hybrid DFT (HSE06) predicts that CrB-type YGe (Cmcm) has an average volume per atom of 22.6 Å3/atom.

DFT (PBEsol) gives KGaGeO4 (I-4) (-2% uniaxial strain along [110]) an average volume per atom of 16.3 Å3/atom.

HSE06+BSE gives Ba3SrNb2O9 (P-3m1) an E_b (lowest direct exciton) of 0.735 eV, an optical gap (lowest bright exciton) of 3.961 eV and a n(589 nm) with excitonic effects of 2.202.

DFT (r2SCAN) gives monoclinic Zr2FeSi2 (C2/m) (uniaxial ε_[001] = -1.5%, ε_⊥ = 0) a density of states within about 0.2 eV of the Fermi energy of 0.468 states/eV per atom, an energy relative to the unstrained structure of 3.403 meV atom⁻¹ and a tension-positive uniaxial stress of -4.722 GPa.